Simulation summary

Within HSE, freestanding 1T-ZrSe2 monolayer with one Pd adatom (remark: the defect holds the carrier little better than the perfect sheet does; the carrier is lower when delocalised; such values missed their lab check) is found to have a transition level above valence band (+2/0) of -0.33 eV, a transition level below conduction band (+2/0) of 1.54 eV and a transition level relative to the vacuum level (+2/0) of -6.51 eV.

Al-site-doped AlN (P63mc, [C]/([C]+[Al]) = 6.25%, N_C = 3.0×10²¹ cm⁻³) (periodic array of neutral dopants, undoped r2SCAN lattice, site symmetry m, no SOC) was studied in LAK on r²SCAN geometries (remark: not checked against measurements; one dopant per cell can't show mixed charge states), where its number of free carriers per dopant in the host's bands equals 0.00.

An O atom (bonded to 3 Ga; 3.98 Å from the defect) at an O vacancy holding one H (charge +1; as H on metal; the missing O was bonded to 3 Ga; nearest metals Ga at 1.7 Å, Ga at 2.1 Å, Ga at 2.2 Å, Ga at 3.4 Å and Ga at 3.6 Å) in a-InGaO (In:Ga = 1:5) was studied in r²SCAN (remark: such values missed their lab check; a learned potential made the glass; the structure isn't a minimum in HSE06), where its quadrupole coupling C_Q of ¹⁷O equals 6.22 MHz and its field-gradient asymmetry η equals 0.37.

An O atom (bonded to 3 Ga; 2.99 Å from the defect) at an O vacancy with one H 2.1 Å away (charge -1; as H on metal; the missing O was bonded to 1 In and 2 Ga; the metals nearest to the vacant site are Ga at 1.4 Å, In at 1.7 Å, Ga at 2.5 Å, Ga at 3.4 Å and Ga at 3.4 Å) in a-InGaO (In:Ga = 1:1) was studied in r²SCAN (remark: not checked against measurements; a learned potential made the glass; the structure isn't a minimum in HSE06; metals trap two of the electrons, and in HSE06 such forms are almost never as stable as charge +1; without the cell's charged background, about 0.2 eV higher per unit of positive charge; with the core hole its sign may differ), where its initial-state O 1s binding-energy shift (relative to its element's mean in the defect-free film) equals 0.28 eV and its initial-state O 1s binding-energy shift (relative to the same atom without the defect) equals 0.09 eV.

polar orthorhombic ZrO2 (S.G. 29, Pca21), 3.12% O site vacancies, uncompensated ((001) film at +2% biaxial strain, Zr32O62 cell, lowest unconstrained path found for polarization reversal in 32 formula units) was studied in GGA-PBEsol (remark: not checked against measurements; the path passes a structure below both polar states; a path that begins at a vacancy wasn't tried), where its switching barrier equals 17.1 meV per formula unit.

the transfer of one hydrogen atom from Ni(CH2CHCH2)2* to the surface, leaving Ni(CH2CHCH2)(CH2CHCH)*, on Ni/Si-terminated NiSi(111) at an initial coverage of 7.8 Ni* per nm² (slab cell with a surface area of 1.16 nm²) was studied in r²SCAN+rVV10//rev-vdW-DF2 (remark: the same calculation in rev-vdW-DF2 missed its lab check on clean surfaces' barriers; the barrier may be far too high, as the path may not begin at the reactant's lowest pose; a lower path, on which other bonds change too, may exist; it binds differently on the clean surface), where its energy of the transition state less that on the clean surface, both relative to the gas equals -1.05 eV.

Within r²SCAN, a vacancy of B in BN [F-43m] (net spin 2 μB at charge -1 and 1 μB at charge -2) (remark: this method missed its lab check) is found to have a transition level above valence band (-1/-2) of 2.36 eV and a transition level below conduction band (-1/-2) of 2.64 eV.

A C atom (bonded to 3 H and O; C-O 1.44 Å) of intact adsorbed SiPh(OMe)3 on amorphous Al2O3 with 7.2 OH groups/nm² (coverage 0.45 × 10¹⁴ cm⁻²) was studied in r²SCAN+rVV10 (remark: one small patch, and a learned potential made the glass; the surface is metastable, as it has a lower form), where its bond length C-H equals 1.09 Å and its height above the adsorbate-free surface's top heavy atom equals 2.3 Å.

Within rev-vdW-DF2 on r²SCAN+rVV10 geometries, one Ar atom in a-MgAl2O4 (at one cell's bottleneck, in a ring of 3 Al, 3 Mg and 6 O atoms, centred 1.5 Å from the nearest atom of the undisturbed glass, closest contact Ar to Mg 2.57 Å) (remark: not checked against measurements; a learned potential made the glass; bonds of the glass change) is found to have a barrier to permeation (highest point of the easiest path through the glass, relative to the free gas) of 4.44 eV and a barrier to diffusion (highest point of the easiest path through the glass, relative to the lowest site) of 2.91 eV.

Within G0W0@r²SCAN + r²SCAN relaxation energies, the Ru interstitial (Ru_i) in YAl3N4 (yttrium aluminum nitride) [Cm] (alloy with an ordered atomic arrangement) (remark: a lower state may be missing; less sure for a partly filled d or f shell; the host's gap may be too narrow; the guest may have taken a host atom's site; not converged with the cell's size; not checked against measurements) is found to have a transition level above valence band (+2/+1) of 1.87 eV.

An ordered monolayer of the carboxylic acid C8H8O2 (R-COOH → RCOO* + ½ H2, R = benzyl) on clean platinum (111) surface (areal density 3.75 nm⁻², 1-molecule supercell) was studied in rev-vdW-DF2 (remark: this kind of calculation missed its lab check; such changes were mostly too negative), where its change in work function on coating equals -1.68 eV.

Al(CH3)2* + RuF5* → Al(CH3)2F* + RuF4* on RuAl(110) (Al/Ru termination) was studied in RPBE//rev-vdW-DF2 (remark: this method puts whole depositions too far uphill), where its reaction energy (each species adsorbed separately) equals -1.47 eV.